Calculated properties

Q: What does r²SCAN+U give for F2 Ni2 O3 Te1 in Pnma, #62?
A: The magnetic moment is 0.0 Bohr magnetons per atom.

Q: What does r²SCAN give for Ca1 Ni4 Sn2 in I4/mcm, #140?
A: The magnetic moment is 0.0 Bohr magnetons per atom.

Task: estimate the HSE06 result for ordered W0.875Mo0.125Te2 in Pm, #6.
Answer: magnetic moment 0.0 Bohr magnetons per atom

Q: What does r²SCAN give for Co1 Ho1 Si1 in Pnma, #62 (remark: 4f moments left out)?
A: The magnetic moment is 0.0 Bohr magnetons per atom.

Task: estimate the r²SCAN result for Ag3IO6 in C2/m.
Answer: magnetic moment 0.0 Bohr magnetons per atom

Task: estimate the vdW-DF3-opt2 result for Bi2 Li4 O1 in I4/mmm, #139.
Answer: magnetic moment 0.0 Bohr magnetons per atom

Task: estimate the r²SCAN+rVV10 result for Ga2Te3 in Imm2.
Answer: magnetic moment 0.0 Bohr magnetons per atom

Task: estimate the r²SCANh result for CuV2O6 in P21/c.
Answer: magnetic moment 0.0 Bohr magnetons per atom

Task: estimate the r²SCAN result for BaSr3Ti4O12 in I4mm.
Answer: magnetic moment 0.0 Bohr magnetons per atom

Task: estimate the r²SCAN result for GaZr4N3 in P63/mmc.
Answer: magnetic moment 0.0 Bohr magnetons per atom

Task: estimate the HSE06 result for ordered Ge0.25Si0.75C in I-42m, #121.
Answer: magnetic moment 0.0 Bohr magnetons per atom

Task: estimate the r²SCAN+rVV10 result for As1 Cd1 In3 Se4 in P1, #1.
Answer: magnetic moment 0.0 Bohr magnetons per atom